Q: What does DD-PBE0 on HSE06 geometries give for a vacancy of La in hexagonal La2O3 (space group P-3m1) (charge 0, spin 1/2, about C1 symmetry, nucleus: La with 8 O at 2.32 to 2.91 Å, 2.84 Å from the atom with the most spin) (remark: a lower, rearranged state exists; the state is in doubt; the isotropic part lacks core polarization)?
A: The ¹³⁹La isotropic hyperfine coupling constant is -15.8 MHz and the b(¹³⁹La) (A∥ = a$_{iso}$ + 2b) is -2.63 MHz.